Simulation summary

NiPt2Co [P4/mmm]
functional: EAM (force field)
remark: doubtful: the cell and its end members may not have kept one structure
ΔE_mix vs. Pm-3m Ni3Co and Pm-3m Pt3Co: -87.63 meV per atom

tetragonal GaMn3, +1% uniaxial strain parallel to [001]
functional: PBEsol+DMFT
maximum dynamically screened moment of a d shell in the paramagnetic state: 2.941 μ_B
maximum instantaneous local moment of a d shell: 3.276 μ_B

NaBiTi2O6 [Imm2]
functional: DD-RSH-CAM+SOC
calculated lowest direct bandgap: 4.475 eV
expt.: Na0.5Bi0.5TiO3 (alloy, R3c): optical gap 3.03 eV (ceramic, UV-visible)

Ca3Sb2S4Te2 [R-3m, No. 166]
functional: r2SCAN+D3(BJ)
hole effective mass mh* harmonically averaged over directions: 0.846 mₑ

VTlCs2Se4 [I-42m, No. 121], -1.5% uniaxial strain parallel to [110]
functional: AK13
calculated lowest direct bandgap: 2.082 eV

GaIn2F5 [I4mm, No. 107], +2% uniaxial strain parallel to [110]
functional: DD-RSH-CAM
calculated band-gap energy: 4.59 eV

Ga2InN3 [I-4m2, No. 119]
functional: DFT-LDA
calculated band-gap energy: 0.76 eV

ZnMgPd4Ca4 [C2/m, No. 12]
functional: HSE
density of states within about 0.2 eV of the Fermi energy: 0.323 states/eV per atom

In4LaCa [Imm2, No. 44], -2% uniaxial strain parallel to [100]
functional: PET-MAD-S 1.6 (machine-learned potential)
average volume per atom: 27.1 Å³/atom

LiCuHgPbTe4 [I-4]
functional: SOGGA
density of states within about 0.4 eV of the Fermi energy: 0.292 states/eV per atom
ΔE_mix vs. I-42m Cu2HgPbTe4 and I-42m Li2HgPbTe4: -3.227 meV per atom

ScTaO4 (scandium orthotantalate) [C2/m, No. 12]
functional: BLYP
hole effective mass mh* harmonically averaged over directions: 7.023 mₑ

Cu2Ba [Fd-3m, No. 227], at the lattice parameters of BaPd2
functional: r2SCAN+rVV10
density of states within about 0.2 eV of the Fermi energy: 0.337 states/eV per atom